Calculated properties

| Crystal | Symmetry | Case | Theory | Remark | Result |
|---|---|---|---|---|---|
| Al(CH3CH(CH2)CH3)3Cl* → Al(CH3CH(CH2)CH3)3* + Cl* on the Al/Cu-terminated η2-CuAl(001) surface (axis setting b < c < a) | - | - | harmonic transition-state theory on RPBE//rev-vdW-DF2 | a pose with a barely broken bond is lower | log10 of the reverse reaction rate per site in s⁻¹ at unit coverages and 300 °C 6.7 |
| initially adsorbate-free hexagonal La2O3(0001) bearing 0.8 adsorbed HCl per nm² | - | reaction HCl(g) → HCl(surface, split or whole), 1.20 nm² cell | RPBE//r²SCAN+rVV10 | not checked against measurements | mean reaction energy between zero coverage and this coverage -1.25 eV |
| hexagonal NbSi2 | #180 | free-standing 1.2 nm thick (10-10) film, 17 atomic layers, both faces Si-terminated and cut 0.66 Å above the next Si layer, 300 K, current along [1-210] | RPBE on rescaled r²SCAN geometries | not checked against measurements | ballistic conductance per width G/W at -0.2 eV relative to the Fermi level 3.77 G₀/nm; ballistic conductance per width G/W at -0.1 eV relative to the Fermi level 3.62 G₀/nm; ballistic conductance per width G/W at +0.1 eV relative to the Fermi level 4.08 G₀/nm; ballistic conductance per width G/W at +0.2 eV relative to the Fermi level 4.02 G₀/nm |
| IrH(CO)4(ads) → Ir(CO)4(ads) + H(ads) on Ir(111) at a CO precoverage of 5.8 nm⁻² | - | 1.03 nm² cell | RPBE//rev-vdW-DF2 | the layer rearranges into a higher form than its reference, and a lower one may exist; only an estimate, as no saddle converged; the clean surface's value is doubtful | E_TS(covered) − E_TS(clean), both relative to the gas phase 1.91 eV |
| reaction Al(C2H5)(EtCp)* → Al(C2H5)* + (EtCp)* on Al-terminated Ni2Al3(10-11) | - | - | rev-vdW-DF2 | this method puts whole depositions too far uphill; an adsorbate's ring lies on the surface, and has nearly left its metal | surface reaction energy ΔE, each adsorbate in its own cell -0.66 eV |
| wurtzite ZnO | - | substitutional Ag on the Zn site, charge -1, no free-carrier scattering, 1e20 defects/cm³, averaged over directions | HSE06 (partly with r²SCAN force constants) + T-matrix and Boltzmann transport | the same calculation in r2SCAN missed its lab check on dopants that give free carriers; the defect's scattering is probably a little low | lattice thermal conductivity at 300 K with defect scattering from force-constant changes only 32.3 W m⁻¹ K⁻¹ |
| single Br atom + free-standing monolayer h-BN with a 6-atom, one-ring pore and 6 rim atoms each terminated by one H | - | - | r²SCAN+rVV10 | r2SCAN+rVV10 missed the one such barrier measured | energy at the permeation saddle point (free-atom limit taken as zero) 0.79 eV; through-sheet TS energy relative to ½ Br2 1.94 eV; transition-state energy for passing through, relative to an adatom on the pristine sheet 1.31 eV |
| monoclinic ZrO2 | #14 | substitutional Nb on the Zr site, net spin 1 μB at charge 0 and 2 μB at charge -1 | DFT-r2SCAN | such energies were too low in their lab check | vertical absorption energy for exciting an electron from the defect at charge -1 to the conduction band 1.19 eV |